{"compound": "trigonal Cu₂Ga₂S₅", "space_group": "P3̄m1", "method": "rVV10", "second-order elastic constant C33 [GPa]": 68.59, "second-order elastic constant C44 [GPa]": 11.55, "Poisson's ratio (Hill)": 0.320}
{"compound": "trigonal HfTa₄NbC₆", "space_group": "P3m1", "method": "PBEsol", "second-order elastic constant C33 [GPa]": 574.1, "second-order elastic constant C44 [GPa]": 263.8, "Poisson's ratio (Hill)": 0.216, "v_L (polycrystal) [km/s]": 6.874, "aggregate shear-wave velocity V_S [km/s]": 4.138, "elastic Debye temperature θ_D [K]": 609.9}
{"compound": "tetragonal MgCdZn₂Se₄", "space_group": "I4̄2m", "method": "PBEsol", "second-order elastic constant C33 [GPa]": 77.04, "second-order elastic constant C44 [GPa]": 27.51, "Poisson's ratio (Hill)": 0.339, "v_L (polycrystal) [km/s]": 4.125, "aggregate shear-wave velocity V_S [km/s]": 2.035, "elastic Debye temperature θ_D [K]": 233.8}
{"compound": "tetragonal Hf₂SnSb₃", "space_group": "P4̄m2", "method": "PBEsol", "second-order elastic constant C33 [GPa]": 202.8, "second-order elastic constant C44 [GPa]": 39.39, "orientationally averaged unscreened plasma frequency [eV]": 3.614, "Drude plasma frequency for light polarized in the basal plane [eV]": 4.103, "ħω_p,c [eV]": 2.348, "directionally averaged resistivity–mean free path product [10⁻¹⁶ Ω m²]": 24.35}
{"compound": "NbTiRuC", "space_group": "P-6m2", "method": "PBEsol", "second-order elastic constant C33 [GPa]": 437.2, "second-order elastic constant C44 [GPa]": 48.93, "Poisson's ratio (Hill)": 0.337, "v_L (polycrystal) [km/s]": 6.593, "aggregate shear-wave velocity V_S [km/s]": 3.268, "elastic Debye temperature θ_D [K]": 465.7}
{"compound": "rhombohedral Th₃As₄", "space_group": "R3̄m", "method": "PBEsol", "second-order elastic constant C33 [GPa]": 74.95, "second-order elastic constant C44 [GPa]": 44.81, "Poisson's ratio (Hill)": 0.396, "v_L (polycrystal) [km/s]": 3.388, "aggregate shear-wave velocity V_S [km/s]": 1.407, "elastic Debye temperature θ_D [K]": 159.6}
{"compound": "tetragonal LaAgMgCd₄", "space_group": "P4/mmm", "method": "HSE12s", "second-order elastic constant C33 [GPa]": 65.29, "second-order elastic constant C44 [GPa]": 16.10, "Poisson's ratio (Hill)": 0.339, "v_L (polycrystal) [km/s]": 3.216, "aggregate shear-wave velocity V_S [km/s]": 1.588, "elastic Debye temperature θ_D [K]": 179.7}
{"compound": "trigonal BaOs₂O₆", "space_group": "P3̄1m", "method": "HSE06", "second-order elastic constant C33 [GPa]": 98.48, "second-order elastic constant C44 [GPa]": 32.51, "Poisson's ratio (Hill)": 0.396, "v_L (polycrystal) [km/s]": 4.210, "aggregate shear-wave velocity V_S [km/s]": 1.745, "elastic Debye temperature θ_D [K]": 238.2}
{"compound": "hexagonal YNi₂Zn₃", "space_group": "P6/mmm", "method": "PBEsol", "second-order elastic constant C33 [GPa]": 211.3, "second-order elastic constant C44 [GPa]": 60.48, "orientationally averaged unscreened plasma frequency [eV]": 5.588, "Drude plasma frequency for light polarized in the basal plane [eV]": 4.820, "ħω_p,c [eV]": 6.871, "directionally averaged resistivity–mean free path product [10⁻¹⁶ Ω m²]": 9.200}
{"compound": "trigonal Ga₂Al₂N₃P", "space_group": "P3m1", "method": "HSE06", "second-order elastic constant C33 [GPa]": 314.5, "second-order elastic constant C44 [GPa]": 77.81, "Poisson's ratio (Hill)": 0.261, "hardness (Vickers, empirical estimate) [GPa]": 13.50, "v_L (polycrystal) [km/s]": 7.987, "aggregate shear-wave velocity V_S [km/s]": 4.541}
{"compound": "hexagonal Ti₄CdC₂P", "space_group": "P6̄m2", "method": "PBEsol", "second-order elastic constant C33 [GPa]": 262.2, "second-order elastic constant C44 [GPa]": 63.57, "Poisson's ratio (Hill)": 0.279, "v_L (polycrystal) [km/s]": 6.722, "aggregate shear-wave velocity V_S [km/s]": 3.721, "elastic Debye temperature θ_D [K]": 519.4}
{"compound": "trigonal TaNb₃C₂Sb₂", "space_group": "P3m1", "method": "PBEsol", "second-order elastic constant C33 [GPa]": 291.3, "second-order elastic constant C44 [GPa]": 121.5, "Poisson's ratio (Hill)": 0.306, "v_L (polycrystal) [km/s]": 5.598, "aggregate shear-wave velocity V_S [km/s]": 2.958, "elastic Debye temperature θ_D [K]": 394.8}
{"compound": "trigonal ZrVNbN₃", "space_group": "P3m1", "method": "HSE06", "second-order elastic constant C33 [GPa]": 472.4, "second-order elastic constant C44 [GPa]": 202.0, "Poisson's ratio (Hill)": 0.306, "v_L (polycrystal) [km/s]": 8.130, "aggregate shear-wave velocity V_S [km/s]": 4.301, "elastic Debye temperature θ_D [K]": 658.9}
{"compound": "trigonal BaInAlGe₂", "space_group": "P3m1", "method": "PBEsol", "second-order elastic constant C33 [GPa]": 88.26, "second-order elastic constant C44 [GPa]": 18.27, "Poisson's ratio (Hill)": 0.286, "v_L (polycrystal) [km/s]": 3.958, "aggregate shear-wave velocity V_S [km/s]": 2.166, "elastic Debye temperature θ_D [K]": 242.6}
{"compound": "WAu6Sn", "space_group": "P4/mmm", "method": "PBEsol", "second-order elastic constant C33 [GPa]": 160.8, "second-order elastic constant C44 [GPa]": 26.15, "Poisson's ratio (Hill)": 0.442, "v_L (polycrystal) [km/s]": 3.219, "aggregate shear-wave velocity V_S [km/s]": 1.035, "elastic Debye temperature θ_D [K]": 134.9}
{"compound": "trigonal HfTi₄S₄Se₆", "space_group": "P3m1", "method": "HSE06+D3(BJ)", "second-order elastic constant C33 [GPa]": 64.84, "second-order elastic constant C44 [GPa]": 23.05, "Poisson's ratio (Hill)": 0.192}